Computed values

The (10-10) surface of LaRh2 (P63/mmc) (9.3 Å film) was studied in r2SCAN meta-GGA, where its E_vac − EF equals 2.7 eV.
Nickel on the copper site in RhPtCuAl (F-43m, #216) (1 in 8) was studied in r2SCAN meta-GGA (remark: doubtful), where its net spin magnetic moment per cell equals 1.587 μB.
Within vdW-DF-cx, Ti5Pt (Cmmm, #65) is found to have a mean density of states in a window of roughly ±0.4 eV centred on EF of 1.345 states/eV per atom.
A neutral vacant palladium site (site 2 of 4) in Nb2Pd9Zn (P4/mmm, #123) (24-atom cell) was studied in HSEsol (remark: doubtful: the average over energy may be far from the value at the Fermi level itself, and can even change the other way), where its mean density of states in a window of roughly ±0.4 eV centred on EF equals 0.375 states/eV per atom.
In6Ga4As3P3Sb4 (C222, #21) was studied in PET-OMat-S (machine-learned potential), where its formation energy from the elements equals -0.2 eV atom⁻¹.
A sheet of TaMo3ReS10 (Cm) (2 layers) was studied in HSE12s, where its computed band gap equals 0.7 eV.
A neutral carbon interstitial defect in Sc3Ga (Pm-3m, #221) (32-atom cell, Sc-rich) was studied in HSE06 hybrid DFT (remark: doubtful: it includes the strain energy of another functional's geometry), where its energy of formation equals -2.9 eV.
Bi4Sb2Se4Te5 (Cm, #8) was studied in TASK, where its effective mass of electrons equals 0.21 m₀.
Neutral antisite molybdenum on the tantalum sublattice (next to 3 Co, 4 Mo and 1 Ru) in Ta4Mo2RuCo (R-3m, #166) (32-atom cell) was studied in GGA-PBEsol, where its mean density of states in a window of roughly ±0.4 eV centred on EF equals 0.533 states/eV per atom, its spin polarization near EF equals 17.64 %, its net spin magnetic moment per cell equals 5.266 μB and its maximum site-projected spin moment equals 1.146 μB.
Within HSE06 hybrid DFT, HfSnGe2O8 (C2/m, #12) is found to have a lattice constant a of 9.227 angstrom, a b of 6.083 angstrom and a lattice parameter c of 4.611 angstrom.
Within GGA-PBEsol, BaSrPt (P3m1, #156) is found to have a lowest ω_opt(Γ) (< 0 if imaginary) of 75.55 cm^-1.
Within MS-B86bl, a neutral vacant carbon site (next to 1 Nb and 5 Zr) in Zr3NbC4 (Cmmm, #65) (32-atom cell) is found to have a mean density of states in a window of roughly ±0.4 eV centred on EF of 0.238 states/eV per atom.
Within r²SCAN+D3(BJ), bromine on the sulfur site (site 4 of 5) in Ga8Te3S5 (P1, #1) (1 in 10) (remark: doubtful) is found to have a substitutional energy of 1.2 eV.
Within PBEsol+SOC, the (11-20) surface of Ce2O2S (P-3m1) (7.8 Å film) is found to have a surface energy σ of 1.1 J/m^2.
Mg3RuPd2Ge3 (P-62m, #189) was studied in optB88-vdW, where its mean density of states in a window of roughly ±0.4 eV centred on EF equals 0.440 states/eV per atom.
Within HISS, a neutral O vacancy (site 2 of 2) in MnZnTi2O6 (R3) (40-atom cell) is found to have a computed max. energy gap near EF of 2.270 eV, a computed E_LUMO − E_HOMO of 2.270 eV, a net spin magnetic moment per cell of 20 μB and a maximum site-projected spin moment of 4.367 μB.
A (11-20) slab of Ba4Rh2AuZn (P-6m2, #187) (9.0 Å film) was studied in HSE06 hybrid DFT, where its mean density of states in a window of roughly ±0.2 eV centred on EF equals 0.514 states/eV per atom.
Chlorine on the oxygen site in RuO3 (P6322, #182) (1 in 18) was studied in MACE-MPA-0 (machine-learned potential), where its substitutional energy equals 0.3 eV.
Within HSE06 hybrid DFT, a (101) slab of Hf5RhSb2 (I4/mcm, #140) (12.2 Å film) (remark: doubtful: it includes the strain energy of another functional's geometry) is found to have a surface energy σ of 1.6 J/m^2.
Within GGA-PBEsol, arsenic on the selenium site (next to 4 Zn) in CdZn3Se2Te2 (Pmm2, #25) (1 in 8) is found to have a substitutional energy of 1.7 eV.
Within r²SCAN-L, NbV3B4 (Cm, #8) (remark: doubtful: it includes the strain energy of another functional's geometry) is found to have a formation energy from the elements of -0.8 eV atom⁻¹.
A neutral vacant aluminum site in CdAl2Te4 (P-42m, #111) (28-atom cell, from the pure elements) was studied in r2SCAN meta-GGA, where its energy of formation equals 3.0 eV.
Within r2SCAN meta-GGA, neutral antisite niobium on the cobalt sublattice in Heusler NbCo2Al (Fm-3m, #225) (32-atom cell) is found to have a mean density of states in a window of roughly ±0.4 eV centred on EF of 0.332 states/eV per atom, a net spin magnetic moment per cell of 12 μB and a maximum site-projected spin moment of 1.238 μB.
Germanium on the tantalum site in B-Ta2O5 (1 in 8) was studied in r2SCAN meta-GGA, where its substitutional energy equals 7.3 eV.
BaInBi4 (F-43m, #216) was studied in r2SCAN meta-GGA, where its lattice constant a equals 9.454 angstrom.
Within optB88-vdW, Sn substituting for In (site 4 of 4) in In4AlAsSb4 (P1) (1 in 12) is found to have a computed E_LUMO − E_HOMO of 0.000 eV.
Within r²SCAN+rVV10, the (001) surface of CrRu3 (Pmmn) (13.8 Å film) is found to have a surface energy σ of 3.1 J/m^2.
Within r2SCAN meta-GGA, Sb substituting for Se (site 2 of 2) in LaLuCu2O2Se2 (P4mm) (1 in 8) is found to have a substitutional energy of 2.0 eV.
A (100) slab of Co2ZrGe2 (I4/mmm, #139) (7.5 Å film) was studied in r2SCAN meta-GGA, where its surface energy σ equals 2.3 J/m^2.
Within BEEF-vdW, Mo2NiPd11Zn2 (I4/mmm) is found to have an average volume per atom of 15 A^3/atom.
Within GGA-PBEsol, arsenic on the aluminum site (site 3 of 3) in WAl5 (P6322, #182) (2.5% As) is found to have a mean density of states in a window of roughly ±0.4 eV centred on EF of 0.220 states/eV per atom.
A neutral vacant hafnium site (site 1 of 4) in Hf7C3 (R-3m, #166) (30-atom cell) was studied in mTASK, where its mean density of states in a window of roughly ±0.4 eV centred on EF equals 0.511 states/eV per atom.